cubic HgCu3Te4 (P-43m, #215) | SevenNet-l3i5 (machine-learned potential) | incompressibility: 50 GPa
Ca2PbCl6 (P-31c) | PET-OMAD-S+D3(BJ) (machine-learned potential) | incompressibility: 21 GPa
orthorhombic Au2Rh6Hf (Immm, #71) | PET-MAD-S 1.6 (machine-learned potential) | incompressibility: 205 GPa
trigonal TeAsBr (P3m1, #156) | HSE06+D3 | incompressibility: 24 GPa
trigonal V2C (P-3m1, #164) | r2SCAN meta-GGA | incompressibility: 239 GPa
SrMg2Ag4 (I4/mmm) | PET-OMat-S (machine-learned potential) | incompressibility: 53 GPa
trigonal PdSrPO6 (P312, #149) | DFT (PBEsol) | incompressibility: 120 GPa
tetragonal In2Ni12MoV (I4/mmm, #139) | PET-OMat-S (machine-learned potential) | incompressibility: 180 GPa
monoclinic As2InSe4Cl (C2/m, #12) | r2SCAN meta-GGA | incompressibility: 30 GPa
tetragonal ordered In0.5Sc0.5BN2 (I-42m, #121) | r2SCAN meta-GGA | incompressibility: 219 GPa
ZnWO4 (P2/c) | PET-OMAD-S (machine-learned potential) | incompressibility: 153 GPa; vs expt.: bulk modulus 145 GPa (wolframite)
tetragonal LiAg4Sc5 (P4/mmm, #123) | r2SCAN meta-GGA | incompressibility: 68 GPa
trigonal YLi3As2 (P-3m1, #164) | HSE06 hybrid DFT | incompressibility: 59 GPa
L21 SnFe2Ti | DFT (PBEsol) | incompressibility: 208 GPa
MgCo4In3 (P4/mmm) | MACE-MPA-0 (machine-learned potential) | incompressibility: 114 GPa
tetragonal Ag2MgF12 (P-4m2, #115) | SevenNet-l3i5+D3(BJ) (machine-learned potential) (remark: doubtful: it relaxed to a cell whose proportions differ from the given one's by over 8%) | incompressibility: 14 GPa
CsK2Cl3 (P-3m1) | r2SCAN meta-GGA | incompressibility: 17 GPa
tetragonal Pd2FeTi (I4/mmm, #139) | DFT (PBEsol) | incompressibility: 191 GPa
orthorhombic ZnPdNiLa2 (Imm2, #44) | MACE-MPA-0 (machine-learned potential) | incompressibility: 65 GPa
orthorhombic MoIrO5 (Amm2, #38) | PET-OMat-S (machine-learned potential) | incompressibility: 180 GPa
trigonal Co2RuW2Si4 (P3m1, #156) | DFT (PBEsol) | incompressibility: 216 GPa
orthorhombic AuSrGe2 (Cmcm, #63) | PET-MAD-S 1.6 (machine-learned potential) | incompressibility: 67 GPa
rhombohedral InPt3Sc4 (R-3m, #166) | DFT (PBEsol) | incompressibility: 127 GPa
HfRuGe (P-6m2) | PET-OMAD-S (machine-learned potential) | incompressibility: 180 GPa